Calculated properties

- BiRuLa2O6 (R3), at 10 GPa: HSE calculated band gap 0.00 eV
- TaTiC₂ (P4/mmm), external pressure of 5 GPa: GGA-PBEsol calculated band gap 0.00 eV
- MoSeTe (Imm2), Imm2-type order, 65% pairs of dissimilar atoms: HSE calculated band gap 1.20 eV
- Na₂GeO₃ (Cmc2₁), +3% (001) biaxial strain, out-of-plane dimension fixed: HSE06@PBE calculated band gap 4.71 eV
- Ta3NbN4O4 (Cm), +3% biaxial strain in the (001) plane, other dimensions held: vdW-DF-C09 calculated band gap 1.88 eV
- cubic double perovskite Ba₂YBiO₆: GGA-PBE calculated band gap 2.08 eV
- SiGe (P6₃mc), biaxially strained by -4.5% in the (11-20) plane: HSE calculated band gap 0.00 eV [experiment: Si0.5Ge0.5 (alloy, amorphous): optical gap = 1.45 eV (film, hydrogenated a-Si,Ge:H, about 50 at.% Ge, glow discharge, Tauc plot)]
- CuAgIn₅Sn (P4mm): GGA-PBEsol calculated band gap 0.00 eV